First-principles data

Calculations on a rutile TiO2/GeO2 (101) superlattice (P21/c phase, 3/1 cation-layer periodicity, no external stress) with r2SCAN+rVV10 (remark: not checked against measurements) yield a Ge effective coordination number of 6, a maximum atomic displacement of Ge relative to its ideal position of 0.00 Å and a maximum atomic displacement of O relative to its ideal position of 0.06 Å.